crystal	system	functional	remark	impurity segregation energy with respect to the substitutional position in bulk Rh (negative = attractive) [eV]
Cr at the Σ11 (113)[1-10] symmetric tilt grain boundary in fcc Rh	substituting on the most compressed Rh site, one solute atom per 0.84 nm²	r2SCAN meta-GGA	this method missed its lab check	0.00